{"formula": "surface-hydroxylated hexagonal La2O3(0001) with a rearranged, OH-bearing structure, after replacement of 10.0 × 10¹⁴ OH/cm² with F", "case": "1.20 nm² surface cell", "xc": "r2SCAN+rVV10", "remark": "a rebuilt layer, which a real surface needn't reach; from a provisional projection", "average ICOHP of the F-La bonds for added F coordinated to 3 La [eV]": -2.52, "average covalent bond order ICOBI between F and La for newly added F bonded to 3 La": 0.28}